First-principles data

* the gas-phase ion-pair formation e⁻ + CH2FBr → CHFBr⁺ + H⁻ + e⁻: CCSD(T)//ωB97X-D3(BJ) (remark: not checked against measurements) thermochemical threshold energy at 0 K 11.80 eV